First-principles data

We ran r2SCAN+rVV10 on cubic ordered Hg₀.₂₅Cd₀.₇₅Te in P4̄3m (T = 300 K) and found that its median heat-carrier MFP is 14 nm, its median heat-carrier speed is 1.5 km/s and its median lifetime of heat-carrying phonons is 9.2 ps.

When AgTa3O8 in Ibam (at 300 K) is calculated with r²SCAN, the median heat-carrier MFP is 3.5 nm, the median heat-carrier speed is 2.3 km/s and the median lifetime of heat-carrying phonons is 1.9 ps.

We ran r2SCAN+U on monoclinic LiFeSi₂O₆ in P2₁/c (T = 300 K) and found that its median heat-carrier MFP is 20 nm, its median heat-carrier speed is 3.7 km/s and its median lifetime of heat-carrying phonons is 4.5 ps.

We ran r2SCAN+U on spinel MnIn₂O₄ (T = 600 K) and found that its median heat-carrier MFP is 92 nm, its median heat-carrier speed is 2.9 km/s and its median lifetime of heat-carrying phonons is 23 ps.

We ran r2SCAN+rVV10 on orthorhombic GeS₂ in Ibam (T = 300 K) and found that its median heat-carrier MFP is 23 nm, its median heat-carrier speed is 5.4 km/s and its median lifetime of heat-carrying phonons is 4.6 ps.

We ran r²SCAN on monoclinic AgCuPtO₄ in C2/m (T = 300 K) and found that its median heat-carrier MFP is 29 nm, its median heat-carrier speed is 2.2 km/s and its median lifetime of heat-carrying phonons is 12 ps.

We ran r2SCAN+U on orthorhombic MgScMoO₄ in Imma (T = 600 K) and found that its median heat-carrier MFP is 83 nm, its median heat-carrier speed is 3.7 km/s and its median lifetime of heat-carrying phonons is 19 ps.

We ran r²SCAN on spinel MgCr₂S₄ (T = 600 K) and found that its median heat-carrier MFP is 60 nm, its median heat-carrier speed is 3.4 km/s and its median lifetime of heat-carrying phonons is 15 ps.